DFT results

HfTe<sub>3</sub> (P2<sub>1</sub>/m, monoclinic) | rev-vdW-DF2 | volume: 29 Å³/atom
AlCdAsSe (R3m, rhombohedral) | DFT-r2SCAN | electronic permittivity by r2SCAN: 7.42
Sc5As2Se4 (C2/m) | DFT-r2SCAN | plasma energy in r2SCAN: 2.87 eV | resistivity at 300 K of a square wire 8 nm wide in r2SCAN: 70.1 μΩ cm | phonon-limited resistivity at 77 K by Ziman's formula in r2SCAN: 3.40 μΩ cm | Drude lifetime of the electrons at 300 K in r2SCAN: 20.8 fs | rise of the phonon-limited resistivity with temperature at 300 K in r2SCAN: 0.379 % per K | ratio of the highest to the lowest resistivity by direction in r2SCAN: 1.42
Au<sub>2</sub>MgLi<sub>3</sub> (C2/m, monoclinic) | DFT-r2SCAN | volume: 16 Å³/atom
anti-PbCl2-type Rb<sub>2</sub>S | HSE06+D3 | magnetic moment: 0.0 μB/atom
chalcopyrite CaGeN<sub>2</sub> | DFT-r2SCAN | density: 4.42 g/cm³ | energy above competing phases: 9 meV/atom
Sn<sub>2</sub>TiO<sub>4</sub> (P4<sub>2</sub>/mbc, tetragonal), temperature: 300 | Boltzmann equation in the hybrid HSE06 | mean width of the phonons, as a share of their frequency, at 300 K by the Boltzmann equation in HSE06: 9.20 %
Bi<sub>24</sub>Sb<sub>2</sub>O<sub>41</sub> (P222, orthorhombic) | DFT-r2SCAN | bulk modulus: 55 GPa
SnSi2O6 (C2/c) | DFT-r2SCAN | formation energy: -2.6 eV/atom
double perovskite TaScBa<sub>2</sub>O<sub>6</sub>, (100) facet | DFT-r2SCAN | surface energy: 1.2 J/m2
Si<sub>2</sub>BAs (R3m, rhombohedral) | DFT-r2SCAN | formation energy: 0.1 eV/atom
La<sub>2</sub>SI<sub>2</sub> (R-3m, rhombohedral) | DFT-r2SCAN | least plasma energy over polarisations: 0.13 eV | ratio of the second-greatest to the greatest of the three principal plasma energies: 1 | share of sunlight that a flat surface absorbs: 61 % | transmittance of daylight through a film 10 nm thick: 64 % | plasmonic quality −ε1/ε2 at 633 nm: 0.00 | reflectance at 633 nm: 23 %
Cu2Ga2Se3S (C2) | r²SCAN+rVV10 | lattice thermal conductivity in its best direction at 300 K by the Boltzmann equation in r2SCAN: 8.34 W/(m K)
Ga<sub>2</sub>Ag<sub>2</sub>TeSe<sub>3</sub> (C2, monoclinic) | DFT-HSE06 | computed band gap: 1.3 eV
NdRhCu (Pnma), (112) surface | DFT-r2SCAN | work function: 3.3 eV
MgNiMn3O8 (Pmn21), temperature: 300 | DFT-HSE06 (remark: without scattering by spins) | lattice thermal conductivity in its best direction at 300 K by the Boltzmann equation in HSE06: 19.98 W/(m K) | mean lattice thermal conductivity with one isotope of each element at 300 K by the Boltzmann equation in HSE06: 16.14 W/(m K) | lattice thermal conductivity along a at 300 K by the Boltzmann equation in HSE06: 19.98 W/(m K) | lattice thermal conductivity along b at 300 K by the Boltzmann equation in HSE06: 18.65 W/(m K) | lattice thermal conductivity along c at 300 K by the Boltzmann equation in HSE06: 9.26 W/(m K)